Compound	Case	Method	Remark	Result
non-crystalline In–Ga–Zn oxide with [In]:[Ga]:[Zn] = 4:2:3	Zn atom (bonded to 4 O; 3.95 Å from the defect) at an O vacancy holding two H (charge 0; as two H on metals; the missing O was bonded to 2 In and 2 Ga; nearest metals Ga at 1.7 Å, Ga at 2.2 Å, In at 2.4 Å, In at 2.4 Å and Zn at 3.6 Å)	LAK on r2SCAN geometries	such values missed their lab check; a learned potential made the glass	C_Q(⁶⁷Zn) 26.3 MHz
the reaction NH3* → NH2* + H* on Rh(111) precovered with 2.0 CH2CHCH2 per nm²	1.01 nm² cell	r2SCAN+rVV10//rev-vdW-DF2	the same calculation in rev-vdW-DF2 missed its lab check on clean surfaces' barriers; the slab's lower magnetic state isn't used	E_a from the adsorbed reactant 1.33 eV; E_a of the reverse step, with the products adsorbed apart as the reference 1.43 eV; transition-state energy relative to the gas-phase reactant 0.31 eV; transition-state destabilization relative to the clean surface, both energies referenced to the gas (positive = less stable) 0.19 eV
addition VOCl3(g) + BH3(g) → VH(BH2O)Cl3(g)	-	PW6B95-D3(BJ) on a saddle from the learned potential OrbMol-v2	not checked against measurements; DFT didn't confirm this saddle	zero-point-exclusive TS energy relative to the reactants at infinite separation (S = 0 path, elementary step 1 of 2) -26.9 kJ mol⁻¹
gas-phase ion-pair formation e⁻ + InH2Et → InH2⁻ + C2H5⁺ + e⁻	-	CCSD(T)//ωB97X-D3(BJ)	not checked against measurements	thermodynamic threshold energy at 0 K 9.21 eV
otherwise hydrogen-terminated 4H-SiC(0001) surface with steps one bilayer high	reaction CH3* + H* → CH4(g) (recombinative desorption) at two neighbouring atoms of a step's edge (C-CH3 and C-H), periodic surface cell, 2.62 nm²	rev-vdW-DF2//r2SCAN+rVV10	not checked against measurements; its electronic state is in doubt	reaction energy, final state = products on the surface before desorption 2.96 eV; energy cost of desorbing the gaseous product from the surface 0.14 eV
amorphous-phase In2O3	In atom (bonded to 6 O at 2.07 to 2.28 Å), non-defective cell, melt-quench realization 4	LAK on r2SCAN geometries	such values missed their lab check, which had only other elements; a learned potential made the glass	C_Q(¹¹⁵In) -190 MHz
non-crystalline In–Ga–Zn oxide with [In]:[Ga]:[Zn] = 2:1:2	O atom (bonded to 2 In and 2 Zn at 1.95 to 2.31 Å), non-defective cell, melt-quench realization 4	LAK on r2SCAN geometries	such values missed their lab check; a learned potential made the glass	¹⁷O quadrupolar coupling constant C_Q 3.27 MHz
amorphous InGaZnO4 with 6.9 OH per nm²	O atom (bonded to H and C, and to Ga of the surface; donating an H bond to O) of intact adsorbed iPrOH, coverage 0.86 per nm²	PBEsol ΔSCF on r2SCAN+rVV10 geometries	its lab check passed, but had no case like this; one small patch, and a learned potential made the glass; the surface is metastable, as it has a lower form	binding energy E_b of the oxygen 1s level with respect to the vacuum level of the surface without adsorbates (calibrated to one measured line) 537.79 eV; O 1s binding energy shift relative to the substrate peak 3.15 eV
gas-phase dissociation InMe(OAc)⁻ → In(OAc) + CH3⁻	-	ωB97M-V//ωB97X-D3(BJ)	not checked against measurements	energy change on dissociation at 0 K 2.49 eV
Heusler AlScAu2	-	RPBE + Boltzmann transport with electron-phonon scattering	the same calculation in r2SCAN missed its lab check on Hall coefficients for a constant mean free path; the phonons aren't converged	ordinary R_H (295 K, B → 0) 0.603 ×10⁻¹⁰ m³/C; Hall mobility limited by electron-phonon scattering at T = 295 K 1.8 cm²/Vs
In dangling bond (backed by two As and one O) with added F near the interface of HfO2 on In-terminated InAs(001)	d = 0.2 Å into InAs, measured from interface 1 (HfO2 on the upper, cation-terminated (001) face of InAs)	r²SCAN	one site in one model; the site was built around H, so may be tight; a lower structure may be missing; the passivant also bonds to other atoms; not checked against measurements	binding energy (positive if bound) relative to interstitial F 7.8 Å into the InAs (Fermi level at the VBM of InAs) 1.13 eV; binding energy (positive if bound) relative to interstitial F 7.8 Å into the InAs (Fermi level at mid-gap of InAs) 1.13 eV; binding energy (positive if bound) relative to interstitial F 7.8 Å into the InAs (Fermi level at the CBM of InAs) 1.13 eV
Co(TMEDA)Cl2* conversion to Co(TMEDA)Cl* by reaction with AlCl2* (by-product AlCl3*) on the Al/Co-terminated CoAl(110) slab	tmeda: tetramethylethylenediamine	harmonic transition-state theory on r2SCAN+rVV10//rev-vdW-DF2	the same calculation in rev-vdW-DF2 missed its lab check on barriers; the energy of spin polarization is rev-vdW-DF2's; a lower minimum lies just before the saddle; only an estimate, as no saddle converged; the slab's lower magnetic state isn't used	log10 of the forward rate coefficient in s⁻¹ per surface site at 200 °C, for unit coverages of the reactants 12.5; log10 of the forward rate coefficient in s⁻¹ per surface site at 300 °C, for unit coverages of the reactants 12.4; log10 of the forward rate coefficient in s⁻¹ per surface site at 400 °C, for unit coverages of the reactants 12.3